Computed values

## CaZnO2 (#156)
LDA results
remark: doubtful: it includes the strain energy of another functional's geometry
formation energy: -2.38 eV/atom

## CoCu3 (P63/mmc)
r2SCAN results
formation energy: 0.18 eV/atom

## CaZnSeTe (#160)
PBEsol results
formation energy: -0.97 eV/atom

## ThHg2 (P63/mmc)
r2SCAN results
formation energy: -0.37 eV/atom

## NaPbAs (#131)
SevenNet-0 (machine-learned potential) results
formation energy: -0.09 eV/atom

## Mg6SeTe5 (#8)
r2SCAN results
remark: doubtful: it includes the strain energy of another functional's geometry
formation energy: -1.12 eV/atom

## Al3As2Sb (#156)
PET-OMat-S (machine-learned potential) results
formation energy: -0.34 eV/atom

## CaZn2Sb2 (#164)
PBEsol results
formation energy: -0.43 eV/atom

## LiFe6SnGe3 (#160)
SevenNet-l3i5 (machine-learned potential) results
formation energy: -0.16 eV/atom

## ordered Sn0.5Ge0.5O2 (#216)
r2SCAN results
formation energy: -1.50 eV/atom

## ordered MoS0.75Se1.25 (#156), ordered, space group P3m1, 25% unlike pairs
PBE+D3(BJ) results
formation energy: -0.79 eV/atom

## NiCu (#221)
LAK results
remark: doubtful: it includes the strain energy of another functional's geometry
formation energy: 0.17 eV/atom